At the HSE06 level, Mg on Ba's site in rhombohedral BaTiO3 (R3m) shows a closest magnesium–oxygen distance, charge state +2 of 2.02 Å, an off-center displacement of Mg (charge state +2) of 0.82 Å, a closest magnesium–oxygen distance, charge state 0 of 2.04 Å and an off-center displacement of Mg (charge state 0) of 1.05 Å.